Computed values

- α-SnO (P4/nmm), started as Cmce (form 2): DFT (LDA) (remark: doubtful: it includes the strain energy of another functional's geometry) energy relative to the Cmce phase (form 1) -141.2 meV per atom